First-principles data

compound & space group & system & functional & remark & result \\
\hline
AlSb & #216 & intrinsic stacking fault (ISF) on (111), under 2% compressive biaxial strain in the plane, repeated every 50 Å & HSE06 on r2SCAN geometries & not checked against measurements; a shift away from the gap comes only from the repetition & calculated BGN 0.006 eV; valence band maximum relative to that of the perfect crystal 0.026 eV; CBM shift relative to the perfect crystal 0.020 eV \\
(101) surface of α-cristobalite SiO2 with 4.9 Q³ silanols/nm² & - & band of the O-H stretch of hydrogen-bonded OH bonded to Si (one mode per cell) at the reacting site after the step O-HfCl3* + H2O → O-HfCl2(OH)* + HCl (earlier: HfCl4 binds at O-H and loses Cl as HCl), 1.6 nm² cell & rev-vdW-DF2 & the product may have lower forms & mean bond length ⟨r⟩ of the stretching bonds 0.991 angstrom \\
interstitial H near the interface of amorphous HfO2 on amorphous SiO2 & - & 2.5 Å into the amorphous SiO2 from interface 2, bonded to 1 O at charge +1, bonded to 1 Si at charge -1 & HISS & one site in one model; a metastable level in HSE06; includes a wider rearrangement of the stack; the H stays a proton, with its electrons on the stack's own atoms; not converged with the cell's size; the same calculation in HSE06 missed its lab check & 0/-1 CTL referenced to the VBM of amorphous HfO2 3.04 eV \\
clean W(110) & - & reaction Mo(C6H6)2 → Mo(C6H6)* + C6H6* at a full inhibitor layer of acetic acid (bound by AcOH → C2H3O2* + ½ H2; 7.4 per nm²), 1.48 nm² cell & rev-vdW-DF2//r2SCAN+rVV10 & not checked against measurements; a structure isn't fully relaxed; a surface atom is drawn up, over an unknown barrier; from a constrained structure, not a true saddle; includes a rearrangement of the surface; its electronic state is in doubt; the inhibitors move aside, over an unknown barrier & ETS relative to the separated reactants 9.26 eV; inhibitor-induced shift in transition-state energy (inhibited minus uninhibited surface, each at its best site) 12.38 eV \\
gas-phase reaction BH2(NEtMe) → BH3 + MeN=CHMe & - & - & CCSD(T)//PBE0-D3(BJ) & not checked against measurements; the saddle lies below the separated products & ΔH^‡(298 K), single step 212.2 kJ/mol \\
amorphous InGaZnO4 (cooled at 270 K/ps) & - & O vacancy (charge +1; the missing O was bonded to 2 In and 1 Ga; nearest metals Ga at 1.3 Å, In at 2.3 Å, In at 3.0 Å, Zn at 3.1 Å and Zn at 3.6 Å) & HSE06 on r2SCAN geometries & not checked against measurements; a learned potential made the glass; it may ionize in a larger cell; this form is never the stable one in HSE06 & overall ESR hyperfine broadening from In, Ga and H nuclei (standard deviation σ) 131.2 mT; rms width of the whole ESR spectrum from In, Ga and H hyperfine coupling with the dominant nucleus omitted 50.8 mT; unpaired-spin participation ratio relative to the cell size (about 170 atoms) 0.028 \\
Si2H6 adsorbed on Si-terminated NiSi2(111) precovered with 3.3 acac per nm² & - & 1.54 nm² cell, acac: acetylacetonate & r2SCAN+rVV10//rev-vdW-DF2 & the same calculation in rev-vdW-DF2 missed its lab check on clean surfaces; the clean surface's cell may differ in width & ΔΔE_ads vs. clean surface (positive = weaker binding) 0.05 eV \\
In-Zn-O in the amorphous phase (In:Zn at. ratio 1:3) & - & O atom (bonded to 1 In and 3 Zn at 1.97 to 2.11 Å), defect-free, quenched sample 1 & LAK on r2SCAN geometries & such values missed their lab check; a learned potential made the glass & C_Q (e²qQ/h) of ¹⁷O -2.23 MHz \\